Simulation summary

- In$_{4}$Ga$_{3}$Sb$_{3}$As$_{4}$ (R3m): PET-OMAD-S (machine-learned potential) modulus of rigidity (Hill average) 23.09 GPa, polycrystalline Young's modulus (Hill) 59.87 GPa, elastic constant C$_{11}$ 81.03 GPa, elastic constant C$_{12}$ 32.05 GPa, elastic constant C$_{13}$ 30.14 GPa, elastic constant C$_{33}$ 95.70 GPa
- ordered Mo$_{1.5}$W$_{0.5}$IrCu (C222): MACE-MPA-0 (machine-learned potential) modulus of rigidity (Hill average) 97.99 GPa, polycrystalline Young's modulus (Hill) 263.5 GPa, maximum zone-centre vibrational frequency of the computational cell 228.9 1/cm, formation energy referenced to the I4/mmm phases of W$_{2}$IrCu and Mo$_{2}$IrCu 1.271 meV atom⁻¹, Poisson's ratio (Voigt–Reuss–Hill average) 0.345, longitudinal acoustic velocity (polycrystalline average) 5.410 km/s
- Cs$_{2}$PbMnBr$_{6}$ (P-3m1): PBEsol modulus of rigidity (Hill average) 4.67 GPa, polycrystalline Young's modulus (Hill) 12.08 GPa, elastic constant C$_{11}$ 20.27 GPa, elastic constant C$_{12}$ 6.68 GPa, elastic constant C$_{13}$ 2.94 GPa, elastic constant C$_{33}$ 22.18 GPa
- SrOF (C2/m): PBEsol modulus of rigidity (Hill average) 34.51 GPa, polycrystalline Young's modulus (Hill) 90.07 GPa, Poisson's ratio (Voigt–Reuss–Hill average) 0.305, longitudinal acoustic velocity (polycrystalline average) 5.284 km/s, polycrystalline shear wave velocity 2.798 km/s
- cubic perovskite CsCaCl3 (Pm-3m): PBEsol modulus of rigidity (Hill average) 14.87 GPa, polycrystalline Young's modulus (Hill) 37.78 GPa, elastic constant C$_{11}$ 61.28 GPa, elastic constant C$_{12}$ 10.50 GPa, elastic constant C$_{44}$ 10.24 GPa
- Ba$_{4}$MgTe$_{5}$ (R-3m): PET-OMat-S (machine-learned potential) modulus of rigidity (Hill average) 13.55 GPa, polycrystalline Young's modulus (Hill) 35.39 GPa, elastic constant C$_{11}$ 42.70 GPa, elastic constant C$_{12}$ 24.45 GPa, elastic constant C$_{13}$ 22.56 GPa, elastic constant C$_{33}$ 49.46 GPa
- WRu$_{5}$Si$_{4}$ (P4/mmm): PET-MAD-S 1.6 (machine-learned potential) modulus of rigidity (Hill average) 124.1 GPa, polycrystalline Young's modulus (Hill) 317.3 GPa, elastic constant C$_{11}$ 438.2 GPa, elastic constant C$_{12}$ 128.9 GPa, elastic constant C$_{13}$ 148.2 GPa, elastic constant C$_{33}$ 425.2 GPa
- TeSeO$_{6}$ (R32), (2,2) superlattice: PET-MAD-S 1.6 (machine-learned potential) modulus of rigidity (Hill average) 128.9 GPa, polycrystalline Young's modulus (Hill) 291.8 GPa, Poisson's ratio (Voigt–Reuss–Hill average) 0.132, longitudinal acoustic velocity (polycrystalline average) 7.109 km/s, polycrystalline shear wave velocity 4.630 km/s, Debye characteristic temperature from elastic data 691.4 K
- Ti$_{6}$Zn$_{4}$AlCd (C2/m): PET-OMat-S (machine-learned potential) modulus of rigidity (Hill average) 44.28 GPa, polycrystalline Young's modulus (Hill) 116.2 GPa, maximum zone-centre vibrational frequency of the computational cell 314.7 1/cm, formation energy referenced to the Cmmm phases of Ti$_{3}$Zn$_{2}$Cd and Ti$_{3}$Zn$_{2}$Al 2.867 meV atom⁻¹, Poisson's ratio (Voigt–Reuss–Hill average) 0.313, longitudinal acoustic velocity (polycrystalline average) 5.258 km/s
- Cs$_{5}$H$_{3}$F$_{2}$ (C2/m): PBEsol modulus of rigidity (Hill average) 8.75 GPa, polycrystalline Young's modulus (Hill) 21.96 GPa, Poisson's ratio (Voigt–Reuss–Hill average) 0.255, longitudinal acoustic velocity (polycrystalline average) 2.545 km/s, polycrystalline shear wave velocity 1.460 km/s
- Ag6CuNiIn4 (Cm): SevenNet-0 (machine-learned potential) modulus of rigidity (Hill average) 14.98 GPa, polycrystalline Young's modulus (Hill) 42.32 GPa, maximum zone-centre vibrational frequency of the computational cell 166.3 1/cm, formation energy referenced to the Amm2 phases of Ag$_{3}$CuIn$_{2}$ and Ag$_{3}$NiIn$_{2}$ -3.163 meV atom⁻¹, Poisson's ratio (Voigt–Reuss–Hill average) 0.413, longitudinal acoustic velocity (polycrystalline average) 3.292 km/s
- Ag$_{2}$SnSSe$_{2}$ (Cmc2$_{1}$): optPBE-vdW modulus of rigidity (Hill average) 10.42 GPa, polycrystalline Young's modulus (Hill) 28.78 GPa, Poisson's ratio (Voigt–Reuss–Hill average) 0.381, longitudinal acoustic velocity (polycrystalline average) 3.223 km/s, polycrystalline shear wave velocity 1.411 km/s, Debye characteristic temperature from elastic data 156.7 K
- Ca$_{3}$In$_{2}$Al (P4/mmm): PET-MAD-S 1.6 (machine-learned potential) modulus of rigidity (Hill average) 23.00 GPa, polycrystalline Young's modulus (Hill) 56.98 GPa, elastic constant C$_{11}$ 48.65 GPa, elastic constant C$_{12}$ 29.55 GPa, elastic constant C$_{13}$ 30.67 GPa, elastic constant C$_{33}$ 47.78 GPa
- MgScZnGa (Pmmm): PET-OMat-S (machine-learned potential) modulus of rigidity (Hill average) 42.54 GPa, polycrystalline Young's modulus (Hill) 104.7 GPa, Poisson's ratio (Voigt–Reuss–Hill average) 0.230, longitudinal acoustic velocity (polycrystalline average) 5.137 km/s, polycrystalline shear wave velocity 3.042 km/s, Debye characteristic temperature from elastic data 379.6 K
- VZnAl2 (I-4m2): PET-OMat-S (machine-learned potential) modulus of rigidity (Hill average) 77.79 GPa, polycrystalline Young's modulus (Hill) 189.8 GPa, elastic constant C$_{11}$ 187.6 GPa, elastic constant C$_{12}$ 115.7 GPa, elastic constant C$_{13}$ 54.55 GPa, elastic constant C$_{33}$ 198.4 GPa
- PbSWO$_{6}$ (P3): SevenNet-0 (machine-learned potential) modulus of rigidity (Hill average) 11.63 GPa, polycrystalline Young's modulus (Hill) 31.72 GPa, elastic constant C$_{11}$ 74.28 GPa, elastic constant C$_{12}$ 53.67 GPa, elastic constant C$_{13}$ 24.34 GPa, elastic constant C$_{33}$ 37.33 GPa
- LaTaAs$_{2}$ (R-3m): MACE-MPA-0 (machine-learned potential) modulus of rigidity (Hill average) 49.86 GPa, polycrystalline Young's modulus (Hill) 126.9 GPa, elastic constant C$_{11}$ 146.2 GPa, elastic constant C$_{12}$ 46.81 GPa, elastic constant C$_{13}$ 77.40 GPa, elastic constant C$_{33}$ 148.4 GPa
- CuAl$_{3}$As$_{2}$Te$_{2}$ (P-4m2): SevenNet-l3i5 (machine-learned potential) modulus of rigidity (Hill average) 26.18 GPa, polycrystalline Young's modulus (Hill) 68.39 GPa, elastic constant C$_{11}$ 98.20 GPa, elastic constant C$_{12}$ 31.79 GPa, elastic constant C$_{13}$ 46.95 GPa, elastic constant C$_{33}$ 81.91 GPa
- ordered In$_{0.25}$Ga$_{0.5}$Al$_{0.25}$Sb (R3m): PBEsol modulus of rigidity (Hill average) 26.52 GPa, polycrystalline Young's modulus (Hill) 67.42 GPa, elastic constant C$_{11}$ 87.51 GPa, elastic constant C$_{12}$ 31.25 GPa, elastic constant C$_{13}$ 26.81 GPa, elastic constant C$_{33}$ 96.61 GPa
- La$_{2}$AuO$_{2}$ (I4/mmm): MACE-MPA-0 (machine-learned potential) modulus of rigidity (Hill average) 33.03 GPa, polycrystalline Young's modulus (Hill) 85.89 GPa, elastic constant C$_{11}$ 136.8 GPa, elastic constant C$_{12}$ 53.56 GPa, elastic constant C$_{13}$ 42.83 GPa, elastic constant C$_{33}$ 101.6 GPa
- Al$_{4}$N$_{2}$AsSb (Pmm2): PET-OMAD-S (machine-learned potential) (remark: doubtful: it relaxed to a cell whose proportions differ from the given one's by over 8%) modulus of rigidity (Hill average) 36.49 GPa, polycrystalline Young's modulus (Hill) 95.79 GPa, Poisson's ratio (Voigt–Reuss–Hill average) 0.312, longitudinal acoustic velocity (polycrystalline average) 5.668 km/s, polycrystalline shear wave velocity 2.960 km/s, Debye characteristic temperature from elastic data 386.7 K
- Ca$_{2}$HfSnO$_{6}$ (C2/m): MACE-MPA-0 (machine-learned potential) modulus of rigidity (Hill average) 82.74 GPa, polycrystalline Young's modulus (Hill) 210.3 GPa, Poisson's ratio (Voigt–Reuss–Hill average) 0.271, longitudinal acoustic velocity (polycrystalline average) 6.604 km/s, polycrystalline shear wave velocity 3.704 km/s, Debye characteristic temperature from elastic data 521.5 K
- ordered Ba$_{3}$Sr$_{0.5}$Ca$_{1.5}$Mg (Imm2): PET-OMAD-S (machine-learned potential) modulus of rigidity (Hill average) 6.44 GPa, polycrystalline Young's modulus (Hill) 16.36 GPa, maximum zone-centre vibrational frequency of the computational cell 137.0 1/cm, formation energy referenced to the F-43m phases of Ba$_{2}$SrCa and Ba$_{2}$MgCa 18.80 meV atom⁻¹, Poisson's ratio (Voigt–Reuss–Hill average) 0.270, longitudinal acoustic velocity (polycrystalline average) 2.460 km/s
- Mg2Y2Au2AgZn (P-4m2): PET-MAD-S 1.6 (machine-learned potential) modulus of rigidity (Hill average) 15.58 GPa, polycrystalline Young's modulus (Hill) 43.34 GPa, elastic constant C$_{11}$ 88.55 GPa, elastic constant C$_{12}$ 52.83 GPa, elastic constant C$_{13}$ 57.25 GPa, elastic constant C$_{33}$ 85.77 GPa
- Fe2CoGe (P4/mmm): r2SCAN (remark: doubtful) modulus of rigidity (Hill average) 68.94 GPa, polycrystalline Young's modulus (Hill) 177.7 GPa, elastic constant C$_{11}$ 175.6 GPa, elastic constant C$_{12}$ 117.1 GPa, elastic constant C$_{13}$ 112.1 GPa, elastic constant C$_{33}$ 241.8 GPa
- SnLa$_{2}$TiO$_{6}$ (P2$_{1}$/c): SevenNet-l3i5 (machine-learned potential) modulus of rigidity (Hill average) 41.98 GPa, polycrystalline Young's modulus (Hill) 113.1 GPa, Poisson's ratio (Voigt–Reuss–Hill average) 0.347, longitudinal acoustic velocity (polycrystalline average) 5.384 km/s, polycrystalline shear wave velocity 2.607 km/s, Debye characteristic temperature from elastic data 357.5 K
- Ta3C2 (R-3c): PET-OMAD-S (machine-learned potential) modulus of rigidity (Hill average) 157.3 GPa, polycrystalline Young's modulus (Hill) 395.5 GPa, elastic constant C$_{11}$ 469.6 GPa, elastic constant C$_{12}$ 155.2 GPa, elastic constant C$_{13}$ 183.2 GPa, elastic constant C$_{33}$ 461.7 GPa
- TiAuZn4 (P6/mmm): SevenNet-0 (machine-learned potential) modulus of rigidity (Hill average) 30.61 GPa, polycrystalline Young's modulus (Hill) 85.00 GPa, elastic constant C$_{11}$ 187.4 GPa, elastic constant C$_{12}$ 116.5 GPa, elastic constant C$_{13}$ 89.64 GPa, elastic constant C$_{33}$ 180.6 GPa
- MgAl$_{2}$HfO$_{6}$ (R3): SevenNet-l3i5 (machine-learned potential) modulus of rigidity (Hill average) 94.52 GPa, polycrystalline Young's modulus (Hill) 241.2 GPa, elastic constant C$_{11}$ 345.8 GPa, elastic constant C$_{12}$ 152.7 GPa, elastic constant C$_{13}$ 93.97 GPa, elastic constant C$_{33}$ 267.7 GPa
- YPt$_{2}$Al$_{3}$ (P6/mmm): PET-OMAD-S (machine-learned potential) modulus of rigidity (Hill average) 68.42 GPa, polycrystalline Young's modulus (Hill) 174.0 GPa, elastic constant C$_{11}$ 193.9 GPa, elastic constant C$_{12}$ 68.08 GPa, elastic constant C$_{13}$ 89.52 GPa, elastic constant C$_{33}$ 287.3 GPa
- CaZnP (C2/m): PBEsol modulus of rigidity (Hill average) 32.04 GPa, polycrystalline Young's modulus (Hill) 82.27 GPa, Poisson's ratio (Voigt–Reuss–Hill average) 0.284, longitudinal acoustic velocity (polycrystalline average) 5.367 km/s, polycrystalline shear wave velocity 2.948 km/s
- Mn$_{5}$Ga (Cmmm): MACE-MPA-0 (machine-learned potential) (remark: doubtful: it relaxed to a cell whose proportions differ from the given one's by over 8%) modulus of rigidity (Hill average) 74.12 GPa, polycrystalline Young's modulus (Hill) 192.6 GPa, Poisson's ratio (Voigt–Reuss–Hill average) 0.299, longitudinal acoustic velocity (polycrystalline average) 5.664 km/s, polycrystalline shear wave velocity 3.033 km/s, Debye characteristic temperature from elastic data 442.6 K